The (010) surface of Co3Si [Cmcm] (3.7 Å film) was studied in r2SCAN+SOC (remark: doubtful: it includes the strain energy of another functional's geometry), where its surface energy equals 2.22 J/m2.

A neutral V-on-Cr antisite in V2MoCr [Fm-3m] (32-atom cell) was studied in HSE06, where its density of states within about 0.4 eV of the Fermi level equals 0.827 states/eV per atom.

A neutral In vacancy in zinc-blende InSb [F-43m] (32-atom cell, Sb-rich) was studied in PBEsol, where its formation energy equals 2.17 eV.

A (100)-oriented film of Ba6CaMg (about 10 Å thick ({110} on the underlying tetragonal axes), with Y for the outermost Ca) was studied in PBEsol, where its mean distance to the nearest neighbour equals 3.822 Å, its height between the outermost atoms equals 6.394 Å and its distance from a replaced site to the nearest atom of the rest of the film equals 3.649 Å.

Within SOGGA, ordered Mn3Al0.5Ga0.5 [P4/mmm, #123] is found to have a magnetic moment of 0.75 μB/atom.

A neutral Se vacancy (site 5 of 7) in Cd4Zn4Se7Te [Pm, #6] (32-atom cell) was studied in HSE06, where its calculated widest gap near the Fermi level equals 1.652 eV and its calculated gap between filled and empty levels equals 1.652 eV.

Within PBEsol, a neutral Ra vacancy in Li2RaGeSe4 [I-42m, #121] (32-atom cell) (remark: doubtful: the moment doesn't fit the electron count, so bands are partly filled on this k-mesh) is found to have a net spin moment of the cell of 1.121 μB and a largest spin moment on one atom of 0.074 μB.

Within rVV10, a neutral Sb interstitial in Sb3Se2 [R-3m, #166] (35-atom cell) is found to have a density of states within about 0.4 eV of the Fermi level of 0.420 states/eV per atom.

a RbLiWO4(100) slab [I-4, #82] (5.8 Å film) was studied in HSE06, where its ionization potential equals 7.28 eV.

The (110) surface of Zr4TiIn5 [P4/mmm] (6.5 Å film) was studied in PBEsol, where its work function equals 3.97 eV.

Within PBEsol, a neutral Ga vacancy (9-fold site) in Lu5Ga3O [Fmmm, #69] (36-atom cell) is found to have a density of states within about 0.4 eV of the Fermi level of 0.611 states/eV per atom.

A sheet of H2CoO2 [P-3m1] (1 layer) was studied in rMGGAC, where its magnetic moment equals 0.60 μB/atom.

Zr3VN [C2/m] was studied in PET-OMat-S (machine-learned potential), where its highest zone-centre vibration of the computed cell equals 639.7 cm⁻¹.

Within PET-MAD-S 1.6 (machine-learned potential), a Ti4TaRu3Al2(110) slab [P4mm, #99] (6.4 Å film) is found to have a surface energy of 2.13 J/m2.

Within HSE06, a NbAu2(11-20) slab [P6/mmm, #191] (11.6 Å film) is found to have a work function of 4.98 eV.

Within OFR2, Lu2Zr2O7 pyrochlore (remark: doubtful: it includes the strain energy of another functional's geometry) is found to have a formation energy of -3.52 eV/atom.